Computed values

| formula | system | functional | remark | Arrhenius activation energy of the reaction from the adsorbed state (250 °C) [eV] | log10 of the rate constant of the reaction from the adsorbed state in s⁻¹ (250 °C) | log10 of the reverse rate constant in s⁻¹ (250 °C) | log10 of the reaction probability per collision (250 °C) |
|---|---|---|---|---|---|---|---|
| amorphous SiO2 with 4.1 OH per nm² | reaction [C2H3O2]* + Ru(tmm)(CO)3 → [C2H3O2]Ru(tmm)(CO)2* + CO (Ru(tmm)(CO)3 = tricarbonyl(trimethylenemethane)ruthenium) at a full inhibitor layer of acetic acid (bound by AcOH + OH* → C2H3O2* + H2O; 3.4 per nm²), 1.45 nm² cell, gas at 10 Pa | transition-state theory on rev-vdW-DF2//r2SCAN+rVV10 | not checked against measurements; an unconfirmed saddle; one patch of a glass that a learned potential made; the slab has a lower form; with estimated vibrations | 1.78 | -5.3 | 8.0 | -18.7 |